{"formula": "H4 I1 P1", "sg": "P4/nmm", "case": "tin substituting for phosphorus (Sn_P), 1 in 8", "xc": "PBEsol+SOC", "remark": "doubtful", "net magnetic moment of the simulation cell (spin only) [μ_B]": 0.489, "max. atomic spin moment ms [μ_B]": 0.032}
{"formula": "H6 Mg2 Sr1", "sg": "P4/mmm", "case": "gold substituting for magnesium (Au_Mg), 1 in 8", "xc": "SCAN", "net magnetic moment of the simulation cell (spin only) [μ_B]": 1, "max. atomic spin moment ms [μ_B]": 0.281}
{"formula": "eulytine (bismuth orthosilicate)", "case": "chromium substituting for silicon (Cr_Si), 1 in 6", "xc": "PBEsol+SOC", "net magnetic moment of the simulation cell (spin only) [μ_B]": 1.984, "max. atomic spin moment ms [μ_B]": 1.707, "maximum absolute m_orb over all atomic sites [μ_B]": 0.068}
{"formula": "ordered HfS0.25Se1.75", "sg": "Pm", "case": "niobium substituting for hafnium (Nb_Hf) (site 3 of 4), 1 in 8", "xc": "rVV10", "remark": "doubtful", "net magnetic moment of the simulation cell (spin only) [μ_B]": 1, "max. atomic spin moment ms [μ_B]": 0.588}
{"formula": "Au1 B24 Si7", "sg": "Cm", "case": "close pair", "xc": "r2SCAN+D3(BJ)", "remark": "doubtful: the cell isn't fully relaxed", "net magnetic moment of the simulation cell (spin only) [μ_B]": 0.964, "max. atomic spin moment ms [μ_B]": 0.087, "defect–defect interaction energy (negative if attractive) [eV]": -0.181}
{"formula": "Cr2 O7 Si2", "sg": "C2/m", "case": "neutral silicon-site vacancy (V_Si), 33-atom cell", "xc": "HSE06", "remark": "not the ground state; doubtful: a reported test of magnetic order or of stability may not show what is said of it", "net magnetic moment of the simulation cell (spin only) [μ_B]": 14}
{"formula": "ordered Ga0.125Al0.875N", "sg": "Fmm2", "case": "neutral nitrogen-site vacancy (V_N) (site 2 of 5), 64-atom cell", "xc": "GAM", "net magnetic moment of the simulation cell (spin only) [μ_B]": 1, "max. atomic spin moment ms [μ_B]": 0.125}
{"formula": "Heusler TiCo2Al", "sg": "Fm-3m", "case": "platinum substituting for titanium (Pt_Ti), 1 in 8", "xc": "PBEsol", "remark": "doubtful: two programs disagree under PBEsol", "net magnetic moment of the simulation cell (spin only) [μ_B]": 6.925}
{"formula": "Mg2 O3 V1", "sg": "Immm", "case": "sulfur substituting for oxygen (S_O) (site 2 of 2), 1 in 18", "xc": "mBEEF", "net magnetic moment of the simulation cell (spin only) [μ_B]": 0.000, "max. atomic spin moment ms [μ_B]": 2.603}
{"formula": "B1 K2 Li1 O3", "sg": "P1", "case": "phosphorus substituting for oxygen (P_O) (site 3 of 3), 1 in 18", "xc": "BLYP", "net magnetic moment of the simulation cell (spin only) [μ_B]": 1.001, "max. atomic spin moment ms [μ_B]": 0.326}
{"formula": "Fe3ZnC", "sg": "Pm-3m", "case": "neutral Zn vacancy, 35-atom cell", "xc": "PBEsol", "remark": "doubtful", "net magnetic moment of the simulation cell (spin only) [μ_B]": 30.38}
{"formula": "Bi1 F5 Ni1", "sg": "C2/c", "case": "silicon substituting for bismuth (Si_Bi), 1 in 4", "xc": "r2SCAN+rVV10", "remark": "not the ground state", "net magnetic moment of the simulation cell (spin only) [μ_B]": 7, "max. atomic spin moment ms [μ_B]": 1.698}
{"formula": "Cu2 S3 Si1", "sg": "Cm", "case": "chlorine substituting for sulfur (Cl_S) (next to 3 Cu and 1 Si), 1 in 18", "xc": "MS1", "net magnetic moment of the simulation cell (spin only) [μ_B]": 0.999, "max. atomic spin moment ms [μ_B]": 0.191}
{"formula": "MgB4 (magnesium tetraboride)", "sg": "Pnma", "case": "iron substituting for boron (Fe_B) (6-fold site), 1 in 32", "xc": "PBEsol", "remark": "doubtful: the moment doesn't fit the electron count, so bands are partly filled on this k-mesh", "net magnetic moment of the simulation cell (spin only) [μ_B]": 0.552, "max. atomic spin moment ms [μ_B]": 0.243}
{"formula": "Rb2NiAs2", "sg": "C2/c", "case": "Co substituting for Ni, 1 in 6", "xc": "AK13", "net magnetic moment of the simulation cell (spin only) [μ_B]": 1, "max. atomic spin moment ms [μ_B]": 1.185}
{"formula": "Mg1 O8 Si2 Zn3", "sg": "Imm2", "case": "neutral zinc-site vacancy (V_Zn) (4-fold site), 28-atom cell", "xc": "PBEsol", "net magnetic moment of the simulation cell (spin only) [μ_B]": 2, "max. atomic spin moment ms [μ_B]": 0.283}
{"formula": "As1 Na1 Ni1 O4", "sg": "R-3", "case": "tin substituting for arsenic (Sn_As), 1 in 6", "xc": "r2SCAN+rVV10", "net magnetic moment of the simulation cell (spin only) [μ_B]": 11, "max. atomic spin moment ms [μ_B]": 1.669}
{"formula": "Be1 Cd1 Se2", "sg": "P-4m2", "case": "neutral cadmium-site vacancy (V_Cd), 32-atom cell", "xc": "TASK", "net magnetic moment of the simulation cell (spin only) [μ_B]": 2, "max. atomic spin moment ms [μ_B]": 0.198}
{"formula": "L12 Ni3Fe", "sg": "Pm-3m", "case": "beryllium substituting for nickel (Be_Ni), 1 in 24", "xc": "r2SCAN", "remark": "doubtful", "net magnetic moment of the simulation cell (spin only) [μ_B]": 40.13}
{"formula": "Bi3 O6 Sc1", "sg": "P2_1/c", "case": "neutral scandium-site vacancy (V_Sc), 40-atom cell", "xc": "PBEsol", "net magnetic moment of the simulation cell (spin only) [μ_B]": 1, "max. atomic spin moment ms [μ_B]": 0.178}
{"formula": "Ba1 I1 O6 Rh1", "sg": "P312", "case": "neutral rhodium interstitial (Rh_i), 27-atom cell", "xc": "r2SCAN", "net magnetic moment of the simulation cell (spin only) [μ_B]": 1, "max. atomic spin moment ms [μ_B]": 0.474}
{"formula": "delafossite copper aluminum oxide", "sg": "R-3m", "case": "lead substituting for copper (Pb_Cu), 6.25% Pb", "xc": "r2SCAN", "net magnetic moment of the simulation cell (spin only) [μ_B]": 1, "max. atomic spin moment ms [μ_B]": 0.074}
{"formula": "Ge1 S2 Se4 Sn2", "sg": "C2/m", "case": "bismuth substituting for tin (Bi_Sn), 1 in 6", "xc": "rVV10", "remark": "doubtful", "net magnetic moment of the simulation cell (spin only) [μ_B]": 0.329, "max. atomic spin moment ms [μ_B]": 0.042}
{"formula": "MgY2HfO6", "sg": "P21/c", "case": "neutral Y vacancy, 40-atom cell", "xc": "r2SCAN", "net magnetic moment of the simulation cell (spin only) [μ_B]": 3, "max. atomic spin moment ms [μ_B]": 0.722}
{"formula": "Br6 Mn1 Na2 Pb1", "sg": "R3", "case": "sulfur substituting for bromine (S_Br) (site 1 of 2), 1 in 18", "xc": "PBEsol", "net magnetic moment of the simulation cell (spin only) [μ_B]": 14, "max. atomic spin moment ms [μ_B]": 4.440}
{"formula": "Al2 N1 P1", "sg": "P3m1", "case": "neutral nitrogen-site vacancy (V_N) (site 2 of 2), 32-atom cell", "xc": "r2SCAN+D3(BJ)", "remark": "doubtful: the moment doesn't fit the electron count, so bands are partly filled on this k-mesh", "net magnetic moment of the simulation cell (spin only) [μ_B]": 1.14, "max. atomic spin moment ms [μ_B]": 0.044}
{"formula": "Au1 Co1 O2", "sg": "P6_3/mmc", "case": "neutral cobalt-site vacancy (V_Co), 32-atom cell", "xc": "PBEsol", "remark": "doubtful: the moment doesn't fit the electron count, so bands are partly filled on this k-mesh", "net magnetic moment of the simulation cell (spin only) [μ_B]": 1.348, "max. atomic spin moment ms [μ_B]": 0.312}
{"formula": "ordered In0.875Ga0.125P", "sg": "Fmm2", "case": "neutral phosphorus-on-indium antisite (P_In) (site 1 of 3), 32-atom cell", "xc": "r2SCAN", "net magnetic moment of the simulation cell (spin only) [μ_B]": 0.000, "max. atomic spin moment ms [μ_B]": 0.000}
{"formula": "chalcopyrite zinc tin antimonide", "case": "tantalum substituting for zinc (Ta_Zn), 1 in 8", "xc": "PBEsol", "remark": "doubtful: the moment doesn't fit the electron count, so bands are partly filled on this k-mesh", "net magnetic moment of the simulation cell (spin only) [μ_B]": 1.626, "max. atomic spin moment ms [μ_B]": 0.705}
{"formula": "B3 BeSe", "case": "Ag substituting for Be, 1 in 27", "xc": "OFR2", "remark": "doubtful", "net magnetic moment of the simulation cell (spin only) [μ_B]": 0.248, "max. atomic spin moment ms [μ_B]": 0.040}
{"formula": "β-gallium nitride", "case": "tungsten substituting for gallium (W_Ga), 1 in 16", "xc": "LDA", "remark": "doubtful: the moment doesn't fit the electron count, so bands are partly filled on this k-mesh", "net magnetic moment of the simulation cell (spin only) [μ_B]": 1.722, "max. atomic spin moment ms [μ_B]": 1.121}
{"formula": "orthorhombic AgCNS", "case": "iron substituting for silver (Fe_Ag), 1 in 8", "xc": "GAM", "net magnetic moment of the simulation cell (spin only) [μ_B]": 3, "max. atomic spin moment ms [μ_B]": 2.781}